Relaxed structures from a DFT study of the reaction C4H9S* → C4H8S + H* at a full inhibitor layer of diethyl sulfide (bound by Et2S → C4H9S* + ½ H2; 2.7 per nm²) on bare Cu(111)

They can include metastable forms and reference structures, such as a clean host or a free molecule. Learned potentials proposed many of the starting structures, and made any amorphous part.

A slab (C12Cu108H28S3), relaxed in r2SCAN+rVV10 with the first 54 atoms held:
151
Lattice="13.0813 0 0 -6.5407 11.3288 0 0 0 27.5" pbc="T T F"
Cu 2.907 0 6
Cu 7.267 0 6
Cu 11.628 0 6
Cu 0.727 1.259 6
Cu 5.087 1.259 6
Cu 9.448 1.259 6
Cu -1.454 2.518 6
Cu 2.907 2.518 6
Cu 7.267 2.518 6
Cu 0.727 3.776 6
Cu 5.087 3.776 6
Cu 9.448 3.776 6
Cu -1.454 5.035 6
Cu 2.907 5.035 6
Cu 7.267 5.035 6
Cu -3.634 6.294 6
Cu 0.727 6.294 6
Cu 5.087 6.294 6
Cu -1.454 7.553 6
Cu 2.907 7.553 6
Cu 7.267 7.553 6
Cu -3.634 8.811 6
Cu 0.727 8.811 6
Cu 5.087 8.811 6
Cu -5.814 10.07 6
Cu -1.453 10.07 6
Cu 2.907 10.07 6
Cu 1.454 0 8.055
Cu 5.814 0 8.055
Cu 10.174 0 8.055
Cu -0.727 1.259 8.055
Cu 3.634 1.259 8.055
Cu 7.994 1.259 8.055
Cu 1.454 2.518 8.055
Cu 5.814 2.518 8.055
Cu 10.174 2.518 8.055
Cu -0.727 3.776 8.055
Cu 3.634 3.776 8.055
Cu 7.994 3.776 8.055
Cu -2.907 5.035 8.055
Cu 1.454 5.035 8.055
Cu 5.814 5.035 8.055
Cu -0.727 6.294 8.055
Cu 3.634 6.294 8.055
Cu 7.994 6.294 8.055
Cu -2.907 7.553 8.055
Cu 1.454 7.553 8.055
Cu 5.814 7.553 8.055
Cu -5.087 8.811 8.055
Cu -0.727 8.811 8.055
Cu 3.634 8.811 8.055
Cu -2.907 10.07 8.055
Cu 1.454 10.07 8.055
Cu 5.814 10.07 8.055
Cu 0.004 0.006 10.11
Cu 6.541 1.247 10.081
Cu 2.162 1.253 10.099
Cu 10.897 1.251 10.089
Cu 4.352 2.508 10.083
Cu 8.719 2.511 10.096
Cu 2.152 3.766 10.108
Cu 6.534 3.762 10.086
Cu 10.894 3.76 10.061
Cu -0.013 5.001 10.127
Cu 4.351 5.021 10.087
Cu 8.718 5.008 10.091
Cu -2.184 6.279 10.109
Cu 2.17 6.277 10.079
Cu 6.532 6.28 10.084
Cu -0.03 7.535 10.101
Cu 4.366 7.555 10.118
Cu 8.718 7.552 10.097
Cu -2.182 8.818 10.149
Cu 2.181 8.807 10.1
Cu 6.508 8.8 10.107
Cu -4.367 10.043 10.111
Cu 4.35 10.037 10.134
Cu -0.015 10.063 10.101
Cu -2.174 11.31 10.108
Cu 2.187 11.293 10.109
Cu 0.001 2.517 10.173
Cu 7.266 0.041 12.113
Cu 11.615 0.017 12.089
Cu 9.423 1.249 12.111
Cu 5.102 1.295 12.112
Cu 2.954 2.51 12.098
Cu 7.263 2.524 12.132
Cu 5.095 3.774 12.135
Cu 2.932 5.033 12.115
Cu 7.25 5.01 12.131
Cu 0.722 6.289 12.112
Cu 5.085 6.256 12.121
Cu 9.388 6.253 12.094
Cu 2.887 7.501 12.098
Cu 7.236 7.506 12.111
Cu 0.715 8.786 12.077
Cu 7.24 10.044 12.11
Cu -3.634 11.309 12.081
Cu 0.714 1.214 12.23
Cu 11.564 2.5 12.153
Cu 9.42 3.76 12.187
Cu -1.485 4.979 12.155
Cu -1.459 7.468 12.171
Cu -3.716 8.795 12.193
Cu 2.852 10.076 12.219
Cu -1.392 10.151 12.239
Cu 0.776 3.826 12.277
Cu 5.092 8.776 12.284
H 10.848 3.748 13.129
S -2.373 8.399 14.028
C -1.32 9.819 14.244
S 1.364 1.865 14.319
C 0.856 3.592 14.271
C 4.859 9.091 14.254
S 3.094 9.478 14.407
H 5.368 10.031 14.484
H -0.195 3.621 14.579
H -0.333 9.472 14.563
H 7.718 0.359 14.746
H -2.874 11.211 14.817
H 2.784 4.378 14.873
H 10.214 0.398 14.96
H 1.454 5.52 15.024
H -0.946 5.971 14.98
H 4.787 7.047 14.982
H -5.566 10.42 15.009
H 5.299 0.446 15.128
H 6.368 7.811 15.087
C 1.731 4.469 15.15
C 5.294 7.988 15.204
C -1.885 10.891 15.154
H 12.414 1.068 15.305
H -3.317 6.666 15.312
C -2.495 7.351 15.541
C 3.076 10.968 15.475
C 0.37 1.073 15.649
C 8.2 0.123 15.701
C -1.199 6.622 15.821
C -5.651 11.006 15.931
H -0.371 7.319 15.967
H 1.637 4.219 16.216
H -1.965 10.566 16.201
H 1.056 10.702 16.217
H 8.203 1.036 16.299
H 5.1 8.241 16.256
H -2.805 8.01 16.355
H 3.569 10.687 16.409
H -4.664 11.042 16.394
H 0.452 1.724 16.522
H 6.752 10.474 16.603
H -1.289 6.007 16.721

A molecule (C4H8S), relaxed in r2SCAN+rVV10:
13
C4H8S
C -1.02 1.539 -1.434
C 0.306 1.457 -1.307
S 1.243 0.393 -0.307
C -0.03 -0.585 0.525
C 0.631 -1.583 1.46
H -1.448 2.268 -2.109
H -1.706 0.906 -0.889
H 0.952 2.117 -1.877
H -0.627 -1.092 -0.236
H -0.684 0.097 1.074
H -0.129 -2.18 1.965
H 1.287 -2.261 0.913
H 1.225 -1.076 2.222
